Calculated properties

Task: estimate the transition-state theory on HSE06-D3(BJ)//r²SCAN+rVV10 result for the reaction O-Ni(iPr-amd)* + N2H4 → O-Ni(NHNH2)* + HiPr-amd (co-reactant's ligand exchange; following O-H* + Ni(iPr-amd)2 → O-Ni(iPr-amd)* + HiPr-amd; the grafted Ni is bonded to one O and one OH of the surface; iPr-amd = N,N'-diisopropylacetamidinato) on α-cristobalite SiO2(101) with 4.9 single silanols per nm² (1.63 nm² cell) (remark: r2SCAN+rVV10 missed its lab check on barriers; a higher saddle may lie on the way; a spin crossing wasn't calculated; the products lie above the transition state; the reference surface isn't in its lowest form; the reference surface relaxed to a lower form; the surface rearranged as it relaxed).
Answer: log10 of the surface reaction rate constant in s⁻¹, starting from the adsorbed state, at 300 °C 5.7 and log10 of the surface reaction rate constant in s⁻¹, starting from the adsorbed state, at 400 °C 6.8

Q: What does transition-state theory on ωB97M-V//r²SCAN+rVV10 give for the reaction Ge-H* + ZrCp(NMe2)3 → Ge-Zr(C5H5)(NMe2)2* + HNMe2 (ligand exchange on a hydrogen-ended surface) on Ge(100)-(2×1)-H with singly H-terminated dimer atoms (slab model with a 1.28 nm² lateral cell) (remark: not checked against measurements; a lower path may exist)?
A: The log10 of the surface reaction rate constant in s⁻¹, starting from the adsorbed state, at 100 °C is 7.1, the log10 of the surface reaction rate constant in s⁻¹, starting from the adsorbed state, at 200 °C is 8.3, the log10 of the surface reaction rate constant in s⁻¹, starting from the adsorbed state, at 300 °C is 9.1 and the log10 of the surface reaction rate constant in s⁻¹, starting from the adsorbed state, at 400 °C is 9.7.

Task: estimate the transition-state theory on HSE06-D3(BJ)//r²SCAN+rVV10 result for the reaction GeH3CH3(g) → GeH2CH3* + H* (dissociative adsorption) at neighbouring atoms of two dimers in one row (bare Si and bare Si) on clean Si(001)-2×1 (2.36 nm² cell) (remark: r2SCAN+rVV10 missed its lab check on barriers).
Answer: log10 of the surface reaction rate constant in s⁻¹, starting from the adsorbed state, at 800 °C 9.9

Q: What does transition-state theory on rev-vdW-DF2//r²SCAN+rVV10 give for the reaction O-H* + O-Ti(OH)3* → (O)2Ti(OH)2* + H2O (condensation; following O-H* + TiCl4 → O-TiCl3* + HCl and then O-TiCl3* + H2O → O-TiCl2(OH)* + HCl and then O-TiCl2(OH)* + H2O → O-TiCl(OH)2* + HCl and then O-TiCl(OH)2* + H2O → O-Ti(OH)3* + HCl; the grafted Ti is bonded to one O and two OH of the surface) on (0001) surface of α-Al2O3, hydroxylated with 15.3 bridging OH per nm² (simulation box cross-sectional area: 1.37 nm2) (remark: not checked against measurements; the products lie above the transition state)?
A: The base-10 logarithm of the rate constant in s⁻¹ for crossing the activation barrier at 100 °C is 6.7, the base-10 logarithm of the rate constant in s⁻¹ for crossing the activation barrier at 200 °C is 8.0, the base-10 logarithm of the rate constant in s⁻¹ for crossing the activation barrier at 300 °C is 8.8 and the base-10 logarithm of the rate constant in s⁻¹ for crossing the activation barrier at 400 °C is 9.4.